Relaxed structures from a DFT study of the reaction AlH3(N(CH3)3)* → AlH3* + N(CH3)3* on Al/Sc-terminated Al3Sc(111) precovered with 2.5 (MeCp) per nm²

They can include metastable forms and reference structures, such as a clean host or a free molecule. Learned potentials proposed many of the starting structures, and made any amorphous part.

A slab (Al84C30H35Sc28), relaxed in rev-vdW-DF2 with the first 56 atoms held:
177
Lattice="15.3199 0 0 -7.66 13.2674 0 0 0 27.5" pbc="T T F"
Sc 0 0 6
Al 7.66 0 6
Al 2.736 0.948 6
Al 10.396 0.948 6
Sc 5.471 1.895 6
Al 13.131 1.895 6
Al 0.547 2.843 6
Al 8.207 2.843 6
Al 3.283 3.791 6
Sc 10.943 3.791 6
Al -1.641 4.738 6
Al 6.019 4.738 6
Sc 1.094 5.686 6
Al 8.754 5.686 6
Al -3.83 6.634 6
Al 3.83 6.634 6
Al -1.094 7.581 6
Sc 6.566 7.581 6
Al 1.641 8.529 6
Al 9.301 8.529 6
Sc -3.283 9.477 6
Al 4.377 9.477 6
Al -0.547 10.424 6
Al 7.113 10.424 6
Al -5.471 11.372 6
Sc 2.189 11.372 6
Al -2.736 12.32 6
Al 4.924 12.32 6
Al 6.019 0.316 8.364
Al 13.678 0.316 8.364
Al 1.094 1.264 8.364
Sc 8.754 1.264 8.364
Al 3.83 2.211 8.364
Al 11.49 2.211 8.364
Sc -1.094 3.159 8.364
Al 6.566 3.159 8.364
Al 1.641 4.107 8.364
Al 9.301 4.107 8.364
Sc 4.377 5.054 8.364
Al 12.037 5.054 8.364
Al -0.547 6.002 8.364
Al 7.113 6.002 8.364
Al 2.189 6.95 8.364
Sc 9.848 6.95 8.364
Al -2.736 7.897 8.364
Al 4.924 7.897 8.364
Sc 0 8.845 8.364
Al 7.66 8.845 8.364
Al -4.924 9.793 8.364
Al 2.736 9.793 8.364
Al -2.189 10.74 8.364
Sc 5.471 10.74 8.364
Al 0.547 11.688 8.364
Al 8.207 11.688 8.364
Sc -4.377 12.636 8.364
Al 3.283 12.636 8.364
Sc 12.007 0.625 10.716
Sc 2.164 2.531 10.699
Sc 7.676 4.446 10.709
Sc -2.174 6.328 10.704
Al 8.232 7.285 10.73
Sc 3.301 8.197 10.713
Al -1.6 9.163 10.737
Al 6.016 9.201 10.74
Sc 8.772 10.12 10.727
Sc -1.096 11.988 10.691
Al 4.405 0.653 10.812
Al -0.566 1.546 10.81
Al 7.078 1.574 10.769
Al 9.832 2.561 10.823
Al 12.554 3.469 10.805
Al -0.002 4.442 10.816
Al 10.416 5.367 10.835
Al 5.438 6.249 10.782
Al 0.566 7.256 10.811
Al -4.4 8.188 10.768
Al 1.11 10.12 10.809
Al -3.832 11.115 10.758
Al 3.818 11.052 10.82
Al 6.593 12.013 10.791
Al 1.613 12.936 10.828
Al 4.941 3.447 10.87
Al 2.741 5.348 10.86
Al -6.009 12.969 10.857
Al 0.461 2.841 13.011
Sc 6.567 7.585 13.032
Sc -3.272 9.5 13.034
Al 5.005 12.269 13.038
Al 7.581 0.08 13.133
Al 2.894 0.978 13.109
Al 10.279 0.999 13.05
Al 13.11 1.934 13.136
Al 8.018 2.768 13.056
Al -1.726 4.669 13.069
Al 8.73 5.842 13.082
Al -1.112 7.68 13.101
Al 1.593 8.549 13.066
Al 4.459 9.443 13.109
Al -0.564 10.395 13.133
Al 7.063 10.38 13.121
Al -5.357 11.381 13.149
Al 3.373 3.738 13.198
Al 3.89 6.589 13.173
Al -3.825 6.718 13.168
Al -2.728 12.344 13.231
Al 6.017 4.719 13.28
Al 9.312 8.558 13.281
Sc 10.82 3.846 13.637
Sc 1.054 5.682 13.558
Sc 2.215 11.379 13.574
Sc -7.626 13.24 13.632
Sc 5.458 1.871 14.366
H 8.122 3.506 15.404
C 9.183 3.707 15.527
C -0.169 6.352 15.646
H 11.198 0.151 15.677
C 1.093 0.794 15.731
H 1.899 1.521 15.695
H -0.98 4.264 15.654
C -0.122 4.931 15.655
C 9.756 5 15.675
H 9.206 5.941 15.702
H -1.066 6.966 15.657
H 4.687 10.993 15.65
C 3.621 11.194 15.669
C 3.006 12.471 15.688
C 10.194 2.748 15.797
C 1.237 4.542 15.816
C 1.158 6.824 15.821
C 2.604 10.217 15.819
H -5.461 12.107 15.836
C -6.406 12.648 15.795
C -0.292 1.073 15.864
H 10.039 1.678 15.864
H -0.743 2.059 15.928
H 4.09 5.061 15.909
H 2.797 9.154 15.931
C 1.608 12.275 15.87
H 1.591 3.524 15.951
C 2.03 5.717 15.955
H -3.303 6.823 16.001
H 1.443 7.858 15.965
H 6.516 10.175 16.014
C 1.351 10.882 15.975
C 7.641 12.05 15.984
H 0.863 13.055 15.995
C 6.683 13.104 15.991
C 11.386 3.453 16.11
C 11.115 4.847 16.067
H -0.084 9.253 16.059
H 8.276 9.993 16.107
H -0.808 10.858 16.121
H 5.622 12.991 16.198
H 3.879 6.786 16.262
H -1.472 12.743 16.27
H 3.637 0.285 16.375
C 5.853 0.501 16.388
C 4.506 0.929 16.438
H 12.325 3.002 16.43
H 6.332 4.888 16.369
C 3.446 5.786 16.424
C 0.065 10.271 16.441
C 7.434 10.63 16.417
C 6.676 1.643 16.567
H 7.76 1.649 16.648
C 4.501 2.335 16.641
C 5.848 2.783 16.75
C -3.375 5.942 16.66
H 3.619 2.954 16.785
H -2.364 5.599 16.907
C 6.317 4.144 17.184
H 3.493 5.572 17.506
H 0.05 10.224 17.544
H 7.367 10.587 17.518
H 7.336 4.086 17.592
H 11.475 6.283 17.599
H 5.663 4.539 17.974
